{"compound": "BaGaAl", "space_group": "Cm", "method": "DFT (r2SCAN)", "D(EF) [per eV per atom]": 0.46}
{"compound": "ZrRh6Ge3P", "space_group": "No. 187", "method": "DFT (r2SCAN)", "4d orbital population per Zr atom (occupied states)": 2.8, "EF-referenced center of mass of the occupied Zr 4d partial DOS [eV]": -2.74, "4d orbital population per Rh atom (occupied states)": 8.3, "EF-referenced center of mass of the occupied Rh 4d partial DOS [eV]": -3.11, "4s orbital population per Ge atom (occupied states)": 1.3, "EF-referenced center of mass of the occupied Ge 4s partial DOS [eV]": -9.77}
{"compound": "TiCr2Co9", "space_group": "No. 160", "method": "DFT (r2SCAN)", "orbital-resolved DOS at EF for Ti 3d (eV⁻¹ per Ti atom)": 0.39, "orbital-resolved DOS at EF for Cr 3d (eV⁻¹ per Cr atom)": 0.47, "orbital-resolved DOS at EF for Co 3d (eV⁻¹ per Co atom)": 0.80}
{"compound": "SrPt2ZnGa", "space_group": "No. 119", "method": "DFT (r2SCAN)", "ΔHf [eV atom⁻¹]": -0.83}
{"compound": "CaLaPd2Al4", "space_group": "Amm2", "method": "DFT (r2SCAN)", "spectral width of the hyperbolic regime [eV]": 0.00, "average interband ε₂ between 800 and 2500 nm": 32}
{"compound": "SrCeEuNbO6", "space_group": "P-1", "method": "r2SCAN+U", "magnetization [T]": 0.63}
{"compound": "La2NiN3", "space_group": "No. 71", "method": "DFT (r2SCAN)", "ΔHf [eV atom⁻¹]": -1.02}
{"compound": "NiAsTe", "space_group": "No. 31", "method": "DFT (r2SCAN)", "average interband ε₂ between 800 and 2500 nm": 25}